Calculated properties

## rhombohedral LiClF₂ (R3̄m, #166)
r²SCAN results
remark: doubtful: two programs disagree under PBEsol
static relative permittivity: 21.5